{"compound": "BaPd2In2Ga intermetallic", "space_group": "P4/mmm", "method": "r²SCAN", "electrons per atom (filled shells, Ba 5p)": 5.9, "band centre from the Fermi level (filled shells, Ba 5p) [eV]": -14.00, "electrons per atom (filled shells, Pd 4d)": 9.3, "band centre from the Fermi level (filled shells, Pd 4d) [eV]": -3.28, "electrons per atom (filled shells, In 5s)": 1.3, "band centre from the Fermi level (filled shells, In 5s) [eV]": -5.41}